Formula	Symmetry	Method	Remark	top zone-centre optical mode [cm^-1]
InAlPSb	Pmm2	PET-MAD-S 1.6 (machine-learned potential)	without LO-TO splitting	389
InGa₂AlSb₂As₂	Cm	DFT-LDA	without LO-TO splitting	340